1. SiH3SiHSiH3 adsorbed on Si-terminated PtSi(011) (axes b < a < c) precovered with 3.8 CH3 per nm², A = 1.58 nm²: optB88-vdW//rev-vdW-DF2 (remark: the same calculation in rev-vdW-DF2 missed its lab check on clean surfaces) energy of formation from SiH4(g) and H2(g) -1.13 eV, coverage-induced change in adsorption energy from the clean surface (positive if weaker) 0.06 eV
2. H interstitial in amorphous In-Sn-Zn-O (In:Sn:Zn = 4:1:1), site-averaged, EF at the CBM, relative to ½H2: HISS (remark: a learned potential made the glass; not checked against measurements; some of its traps are shallow in r2SCAN, and may ionise in a larger cell) energy required to form the defect in charge state -1 0.67 eV
3. Cl interstitial in amorphous In-Ga-Zn-O (In:Ga:Zn = 1:1:4), relative to ½Cl2 with EF at the conduction band minimum, for a site whose q = -1 configuration is chloride, Cl bridging two Zn atoms at 2.32 and 2.67 Å: HSE06 hybrid DFT (remark: a learned potential made the glass; not checked against measurements; one site in one model) energy required to form the defect in charge state -1 -1.38 eV
4. O vacancy in amorphous In–Ge–O with a cation ratio In:Ge of 5:1, mean of 9 O sites each with 4 In nearest neighbours, EF = E_CBM, ½O2 reference: HSE06 hybrid DFT (remark: a learned potential made the glass; not checked against measurements; some of its traps are shallow in r2SCAN, and may ionise in a larger cell; at some sites another trap is over 1 eV lower) energy required to form the defect in charge state 0 3.27 eV
5. H interstitial close to the Ge(001)/HfO2 interface, 0.4 Å into the Ge from interface 2, the lower (001) face of Ge against HfO2, bonded to 1 O at charge +1, bonded to 1 O at charge -1, Fermi level at the VBM of Ge, against H2 molecules: HISS (remark: one site in one model; includes a wider rearrangement of the stack; the H stays a proton, with its electrons on the stack's own atoms; its depth differs with its charge; not checked against measurements) formation energy of the -1 charge state 1.13 eV
6. Sn_Ga near the a-Al2O3/a-InGaZnO4 interface, 0.4 Å into the amorphous InGaZnO4 from interface 2, at a site bonded to 5 O, Fermi level at the VBM of amorphous InGaZnO4, against grey Sn and α-Ga: HSE06 hybrid DFT (remark: one site in one model; a hybrid's energy for a metal is a doubtful reference; not checked against measurements) formation energy of the +1 charge state -1.66 eV
7. O vacancy near the interface of a Hf0.5Zr0.5O2 and SiO2 bilayer on Si(001), Hf0.5Zr0.5O2 outermost, 4.6 Å into the amorphous Hf0.5Zr0.5O2 from interface 2, the first interface of SiO2 with Hf0.5Zr0.5O2, at a site bonded to 2 Hf + 1 Zr, Fermi level at the VBM of Si, against O2 molecules: HSE06 hybrid DFT (remark: one site in one model; not converged with the cell's size; a lower structure may be missing; not checked against measurements) formation energy of the +2 charge state 3.39 eV
8. SiH2I adsorbed on (111)-oriented, Ni/Si-terminated NiSi after prior adsorption of 8.6 CO per nm², A = 1.16 nm²: rev-vdW-DF2 (remark: this method missed its lab check on clean surfaces; the surface itself rearranges; the layer rearranges into a higher form than its reference, and a lower one may exist) energy of formation from SiH4(g), HI(g) and H2(g) -1.03 eV, coverage-induced change in adsorption energy from the clean surface (positive if weaker) 0.80 eV